Simulation summary

Experimentally, unstrained YNbO4 (C2/c) has a density of 5.52 g/cm³. Calculations on YNbO4 (yttrium orthoniobate) in P21 (-2% (001) biaxial strain) with r2SCAN meta-GGA yield an a-axis lattice constant of 5.090 Å, a unit-cell edge length b of 5.090 Å, a lattice parameter c of 5.459 Å, a D_calc of 5.812 g cm⁻³, an average nearest-neighbor distance ⟨dNN⟩ of 2.012 Å and a minimum first-shell coordination distance d_min of O of 1.903 Å.

With MACE-MPA-0 (machine-learned potential), we obtain for Sr2CdOsO6 in Fm-3m an atomic volume of 14 Å^3/atom.

Calculations on BiSbS3 in C2 (+3.6% equibiaxial strain in (100), other strain components zero) with GGA-PBE yield a conduction-band effective mass of 0.43 m_0.

Calculations on In3Al3N5P in P3m1 with GGA-PBE yield an E_f of -0.4 eV per atom.